{"compound": "Ta3N5", "space_group": "Cmcm, No. 63", "system": "Co substitutional on Ta, Wyckoff position 4c, coordinated by 6 N at an average distance of 2.08 Å", "method": "DFT-r2SCAN", "remark": "this charge state isn't settled", "closest cobalt–nitrogen distance, charge state -2 [Å]": 1.89, "off-center displacement of Co (charge state -2) [Å]": 0.18}
{"compound": "Al7BN8", "space_group": "Cm, No. 8", "system": "Co substitutional on Al, chemically ordered alloy, 4b site, 4 N neighbors, mean bond length 1.90 Å", "method": "DFT-r2SCAN", "closest cobalt–nitrogen distance, charge state +3 [Å]": 1.82, "off-center displacement of Co (charge state +3) [Å]": 0.17, "closest cobalt–nitrogen distance, charge state +2 [Å]": 1.71, "off-center displacement of Co (charge state +2) [Å]": 0.16, "closest cobalt–nitrogen distance, charge state 0 [Å]": 1.92, "off-center displacement of Co (charge state 0) [Å]": 0.03}